First-principles data

compound; case; theory; d_min(Cu-Si) at the Cu solute [Å]; d_min(Cu-W) at the Cu solute [Å]; Cu solute charge from Bader analysis [e]; Voronoi cell volume of the Cu solute [Å3]
substitutional Cu on Si sites at the (103)[010] symmetric tilt grain boundary of C11b-WSi2; most stable site, one solute atom per 1.00 nm²; DFT (r2SCAN); 2.55; 2.65; -0.16; 13.5